HSE predicts that Ca at the Cu position in cuprite (Cu₂O) (remark: a further charge may be stable; this method missed its lab check) has a highest stable charge state of 1 e and a lowest stable charge state q of 0.00 e.
r²SCAN gives the Σ33 (714)[11-2] symmetric tilt grain boundary in fcc Ir (remark: this method missed its lab check) a GBE of 1.909 J m-2 and an excess volume per area, ΔV/A of 0.41 Å.
PBE0-D3(BJ) predicts that gaseous Si(NH2)(NMe2)3 has a coordination bond length Si-N, central atom to ligand of 1.719 Å, a partial charge on the central Si from IAO population analysis of 1.51 e and a Bader partial charge on the Si centre of 3.16 e.
transition-state theory on HSE06-D3(BJ)//r2SCAN+rVV10 gives the reaction N-H* + HfCp(NMe2)3 → N-Hf(C5H5)(NMe2)2* + HNMe2 (HfCp(NMe2)3 = (cyclopentadienyl)tris(dimethylamido)hafnium) at a full inhibitor layer of trichloro(propyl)silane (bound by Si(nPr)Cl3 + H* → SiC3H7Cl2* + HCl; 2.6 per nm²), less one molecule per cell, on amorphous Si3N4 with 4.3 NH2 and 4.3 NH per nm² (1.16 nm² cell, gas at 10 Pa) (remark: not checked against measurements; its edge-sharing tetrahedra may be unusually reactive; one patch of a glass that a learned potential made; the slab has a lower form; with estimated vibrations) a log10 of the net rate per site in s⁻¹ at 150 °C, for this reaction in the absence of competing ones of -19.8, a log10 of the net rate per site in s⁻¹ at 250 °C, for this reaction in the absence of competing ones of -17.3 and a log10 of the net rate per site in s⁻¹ at 350 °C, for this reaction in the absence of competing ones of -15.6.
HSE gives a substitutional Mo impurity in C [Fd3̄m, No. 227] (net spin 1 μB at charge +1 and 2 μB at charge 0) (remark: other motions may carry the capture; such barriers missed their lab check, and real ones can be far lower) an E_b (Marcus), hole capture, q = 0 of 1.16 eV.
LAK on r2SCAN geometries predicts that an O atom (bonded to 4 In; 3.11 Å from the defect) at an O vacancy holding one H (charge +1; as H on metal; the missing O was bonded to 4 In; nearest metals In at 2.1 Å, In at 2.2 Å, In at 2.3 Å, In at 3.0 Å and Ga at 3.3 Å) in indium gallium oxide (amorphous, 3 In per 1 Ga) (remark: such values missed their lab check; a learned potential made the glass) has a C_Q(¹⁷O) of 1.71 MHz.
ωB97M-V without VV10//ωB97X-D3(BJ) gives gaseous SiF3(OtBu) (name: (tert-butoxy)trifluorosilane) (remark: not checked against measurements) an orientationally averaged static electronic polarizability of 11.1 Å^3.
r2SCAN with semicore states predicts that a Zn atom (bonded to 4 O at 1.93 to 2.08 Å) in amorphous InGaZnO4 of low density (4.75 g/cm³) (defect-free, quenched sample 1) (remark: such values missed their lab check; a learned potential made the glass) has a ⁶⁷Zn C_Q of 23.2 MHz.